With PET-OMat-S (machine-learned potential), we obtain for Fe6NiPt (P4/mmm) (remark: doubtful: it relaxed to a cell whose proportions differ from the given one's by over 8%; without LO-TO splitting) a highest-frequency Γ mode without LO–TO splitting of 289 cm^-1. With EAM (force field), we obtain for Ni$_2$Pd (No. 71) (remark: without LO-TO splitting) a highest-frequency Γ mode without LO–TO splitting of 244 cm^-1. Calculations on a sheet of In6SSe2Te6 with PBE+D3(BJ) (remark: doubtful) yield a WF of 5.26 eV. With HSE06, we obtain for a sheet of Al2SeS a valence band maximum below the vacuum level of 6.59 eV.